DFT results

At the HSE06-D3(BJ)//r2SCAN+rVV10 level, the etch step (*O)3SiF + HF(g) + NH3(g) → (*O)2SiF2 + *OH + NH3(g) (HF breaking the Si-O back bond, with NH3 as the proton's relay) on amorphous SiO2 with a surface OH concentration of 4.1 × 10¹⁴ cm⁻² (site with one Si atom initially bonded to one F (1.59 Å) and three O (1.60, 1.63, 1.63 Å), 1.45 nm² surface cell) (remark: r2SCAN+rVV10 missed its lab check on barriers; one patch of a glass that a learned potential made; one site of one small amorphous model; the reference surface relaxed to a lower form; the surface is metastable, as it has a lower form) shows a barrier height measured from the adsorbed state of 0.65 eV, an energy of the TS referenced to the separated reactants of -0.98 eV and an activation energy of the reverse reaction, measured from the adsorbed products of 0.69 eV.